Computed values

We ran DD-RSH-CAM on an Au-on-Li substitution (AuLi) in ferroelectric LiNbO3 (R3c) and found that its distance from the Au atom to its nearest neighbour, O (charge +4) is 1.95 Å, its displacement of the Au atom from the lattice site (charge +4) is 0.26 Å, its distance from the Au atom to its nearest neighbour, O (charge +2) is 1.99 Å, its displacement of the Au atom from the lattice site (charge +2) is 0.16 Å, its distance from the Au atom to its nearest neighbour, O (charge 0) is 2.20 Å and its displacement of the Au atom from the lattice site (charge 0) is 0.64 Å.
We ran DFT (r2SCAN) on an interstitial Au atom (Au_i) in Dy2O3 (Ia-3) and found that its distance from the Au atom to its nearest neighbour, O (charge -1) is 2.43 Å.
When an interstitial Au atom (Au_i) in ordered Hf0.5Zr0.5O2 (P-1) (ordered alloy) is calculated with DFT (r2SCAN) (remark: this charge state isn't settled), the distance from the Au atom to its nearest neighbour, O (charge -2) is 2.26 Å and the distance from the Au atom to its nearest neighbour, O (charge -3) is 2.32 Å.